compound, system, method, remark, result
pristine tungsten (100) surface, "one impact of a neutral 25 eV He atom, 0° off-normal, 0 K slab, initial line of flight 1.19 Å from W in the top layer and 1.11 Å from W at z = 1.5 Å, depth z positive into the slab from the outermost host atom", r2SCAN molecular dynamics, "one trajectory, not a mean", projectile depth after 12.4 fs 0.50 Å; projectile depth after 13.8 fs 0.69 Å; projectile depth after 20.1 fs -0.06 Å; projectile depth after 26.4 fs -1.23 Å; projectile depth after 30.4 fs -2.08 Å; projectile depth after 36.2 fs -3.40 Å
gas-phase dissociation AlCl2(OMe) → AlCl(OMe) + Cl, -, PBE0-D3(BJ)//ωB97X-D3(BJ), not checked against measurements, 0 K bond dissociation energy 4.89 eV
reaction Al(N(CH3)2)(hfac)* → Al(N(CH3)2)* + hfac* on Al-terminated θ-CuAl2(001), hfac: hexafluoroacetylacetonate, harmonic transition-state theory on rev-vdW-DF2, "this method missed its lab check on barriers; the barrier may be too low, as DFT didn't follow the whole path; the barrier may be far too high, as the path may not begin at the reactant's lowest pose", log₁₀ of the forward rate constant kf (s⁻¹) at 200 °C 2.3; log₁₀ of the forward rate constant kf (s⁻¹) at 300 °C 4.2; log₁₀ of the forward rate constant kf (s⁻¹) at 400 °C 5.5
an O vacancy with added N near the interface of amorphous Al2O3 on bixbyite In2O3(001), 2.4 Å into the bixbyite In2O3 from interface 1, DFT-r2SCAN, one site in one model; the same calculation in HSE06 missed its lab check, +3/0 ionization level above the VBM of bixbyite In2O3 0.73 eV; 0/-1 ionization level above the VBM of bixbyite In2O3 1.16 eV